Simulation summary

formula & case & functional & remark & result \\
\hline
Mo(NH$_2$)Br/β-Mo$_2$N(001) (mixed Mo/N termination) & - & RPBE//rev-vdW-DF2 & the same calculation in rev-vdW-DF2 missed its lab check; the program warned about an electronic state & E$_{form}$ using solid Mo and HBr, NH$_3$ and H$_2$ gases as references -1.22 eV \\
polar orthorhombic (Pca21) HfO2 & (111) film at -1% biaxial strain, single domain, axis 1 the long one and 3 along the polarization as counted from fluorite & LDA & not checked against measurements & stiffness matrix element C11 457 GPa; stiffness matrix element C22 428 GPa; stiffness matrix element C33 405 GPa; stiffness matrix element C23 147 GPa; stiffness matrix element C13 148 GPa; stiffness matrix element C12 190 GPa \\
an isolated pair of neutral Li and Ru atoms & lowest electronic state found, relative to the separate atoms & scalar-relativistic CCSD(T) & not checked against measurements & pair interaction energy at an interatomic distance of 0.8 Å 61.13 eV; pair interaction energy at an interatomic distance of 0.9 Å 37.24 eV; pair interaction energy at an interatomic distance of 1 Å 22.57 eV; pair interaction energy at an interatomic distance of 1.1 Å 13.67 eV; pair interaction energy at an interatomic distance of 1.2 Å 8.380 eV; pair interaction energy at an interatomic distance of 1.3 Å 5.296 eV \\
amorphous SiO2 with 4.1 OH per nm² & (cyclopentadienyl)tris(dimethylamido)hafnium adsorbed on a full inhibitor layer of butyl(dimethylamino)dimethylsilane (bound by SiMe2(nBu)(NMe2) + H* → SiC6H15* + C2H7N; 2.1 per nm²), less one molecule per cell,, 1.45 nm² cell & HSE06-D3(BJ)//r2SCAN+rVV10 & not checked against measurements; one patch of a glass that a learned potential made; the slab has a lower form & molecular adsorption energy, E(surface + molecule) − E(surface) − E(molecule) -1.10 eV \\
the gas-phase dissociation BH2(tBu)⁺ (rearranged) → BH(tBu) + H⁺ & - & ωB97M-V//ωB97X-D3(BJ) & not checked against measurements & 0 K dissociation energy 8.85 eV \\
MeSH adsorbed on bare Mo(110) & undissociated, 0.89 molecules/nm² & rev-vdW-DF2 & at best metastable, as a reacted form is lower in r2SCAN+rVV10 & shortest interfacial S-Mo bond, adsorbate S to substrate Mo 2.44 Å \\
Si-Br bond cleavage in SiH$_2$(SiH$_3$)-Br (cluster model of halogen-etched Si) by aqueous OH⁻ & explicit solvation by 3 extra waters, 1 molar etchant, direct channel, not via an adduct & ωB97M-V/SMD//B3LYP-D4 & this method missed its lab check & G$_{rel}$ of the reactant complex (RC) at 25 °C, with the infinitely separated reactants set to zero 30.7 kJ mol⁻¹; G$_{rel}$ of the product complex (25 °C, reference: infinitely separated reactants) -101.3 kJ mol⁻¹ \\
Ru(0001) (clean surface) & reaction ethanedithiol → C2H5S2* + H* (by S-H scission; ethanedithiol = 1,2-ethanedithiol), at a gas pressure of 10 Pa, in a 1.01 nm² simulation cell & transition-state theory on optB88-vdW//r2SCAN+rVV10 & r2SCAN+rVV10 missed its lab check on sticking probabilities; an upper limit; no saddle was found & lg of the reactive collision probability at the surface at 250 °C 0.0 \\
aqueous conversion of [Bi(C3H4N2)(OH)(H2O)4]²⁺ (pentagonal pyramidal, singlet, ligand bound by 1 ring N, protonated at ring N) to [Bi(C3H4N2)(OH)(H2O)5]²⁺ (pentagonal bipyramidal, singlet, ligand bound by 1 ring N, protonated at ring N) & balanced by liquid water; ligand, in any protonation state: pyrazole & ωB97M-V/SMD//B3LYP-D4 with 12 explicit outer waters and a learned potential's vibrations & not checked against measurements; unsure by about 10 kJ/mol & ΔG° at 25 °C 12.0 kJ mol⁻¹ \\
melt-quenched amorphous InGaZnO$_4$ (quench rate 3 K/ps) & O atom (neighbours Zn at 1.94 Å (which has 5 O), Zn at 2.01 Å (4 O), In at 2.13 Å (5 O), Zn at 2.14 Å (4 O); 2.44 Å from the defect) at interstitial H (charge -1; as H on metal; nearest metals Zn at 1.6 Å, Zn at 1.7 Å, Ga at 2.7 Å, In at 2.9 Å and In at 3.3 Å) & r2SCAN & not checked against measurements; a learned potential made the glass; usually not the lowest form at this charge; without the cell's charged background, about 0.2 eV higher per unit of positive charge; with the core hole its sign may differ & initial-state contribution to the O 1s binding energy shift from the average over O atoms in the defect-free film -0.47 eV; initial-state ΔBE(O 1s) vs. the same atom without the defect -0.70 eV \\
Ti-doped polar orthorhombic Hf$_{0.5}$Zr$_{0.5}$O$_2$ (Pca2₁) with Ti on 12.5% of cation sites & stress-free, one Hf$_{14}$Zr$_{14}$Ti$_4$O$_{64}$ SQS, homogeneous ferroelectric reversal along the tetragonal-mediated path & r2SCAN & not checked against measurements; the tetragonal structure is distorted & energy difference between the reversed and initial states at fixed dopant positions 4.6 meV per formula unit; ferroelectric polarization P$_s$ along c, half of the total reversal 2P_s 49.4 μC/cm2 \\
the gas-phase reaction BCl2(acac) → BCl(acac) + Cl & acac: acetylacetonato & ωB97M-V//PBE0-D3(BJ) & not checked against measurements & bond strength as the dissociation enthalpy at T = 298 K 328.8 kJ mol⁻¹; ΔG$_{rxn}$ at 298 K and 1 bar 289 kJ mol⁻¹; ΔG$_{rxn}$ at 500 K and 1 bar 260 kJ mol⁻¹; ΔG$_{rxn}$ at 700 K and 1 bar 231 kJ mol⁻¹ \\